First-principles data

When CdLi2SiTe4 [I-42m] is calculated with PBEsol, the theoretical direct band gap is 1.243 eV.

We ran PET-OMat-S (machine-learned potential) on Ba2TiSnO6 [P4/mmm] and found that its average volume per atom is 13.9 Å3/atom.

We ran HSE06+D3 on HfSn3S6Se2 [P3m1] (under biaxial strain of +3% in the (10-10) plane, other dimensions fixed) and found that its theoretical direct band gap is 1.768 eV, its strain-induced change in total energy is 9.816 meV per atom and its mean in-plane normal stress in the tension-positive convention is 2.014 GPa.

We ran r2SCAN on SrCu2O2 [I4_1/amd] (-1% (001) biaxial strain) and found that its theoretical electronic band gap is 2.07 eV. Experimentally, SrCu2O2 (I41/amd) has a band gap of 3.2 eV (p-type).

When NbW3S7Se [P3m1] (+1.5% biaxial strain in the (0001) plane, other dimensions held) is calculated with GFN1-xTB (tight binding), the average DOS within approximately ±0.4 eV of the Fermi level is 0.308 states/eV per atom.

When LiAgIn2Se4 [Aem2] is calculated with PBEsol, the theoretical electronic band gap is 0.00 eV.

We ran PBEsol on VMoPtNi [Pmmm] and found that its average volume per atom is 13.2 Å3/atom.

When Cd5ZnSTe5 [Pmm2] is calculated with M05, the theoretical direct band gap is 2.389 eV and the median energy of optical transitions is 6.194 eV.

When Li2AgF3 [P-3m1] (P = 6 GPa) is calculated with LAK, the hole conductivity effective mass (directional harmonic mean) is 2.701 m_e and the median energy of optical transitions is 11.01 eV.

When CaTl2Se2O8 [R-3m] is calculated with vdW-DF-cx (remark: doubtful: it includes the strain energy of another functional's geometry), the formation energy per atom is -1.04 eV atom⁻¹.

We ran GW (G0W0 from HSE06) on ScGe2BiTe5 [P3m1] and found that its theoretical direct band gap is 1.000 eV.

When LaAuPb [P6_3mc] is calculated with SevenNet-l3i5 (machine-learned potential), the formation energy per atom is -0.72 eV atom⁻¹.

We ran HSE06 on La3LuSc2O9 [P3m1] (-3% (0001) biaxial strain) and found that its strain along the (0001) plane normal is 3.519 %.

We ran AM05 on Ti2VSi3 [Amm2] (-1% (010) biaxial strain) and found that its theoretical electronic band gap is 0.00 eV.

When MoPt3Si5 [P3m1] is calculated with AM05 (remark: doubtful: it includes the strain energy of another functional's geometry), the formation energy per atom is -0.35 eV atom⁻¹.

When C18H16Cl2N4O2Se2 [P-1] is calculated with r²SCAN+rVV10, the hole conductivity effective mass (directional harmonic mean) is 4.288 m_e.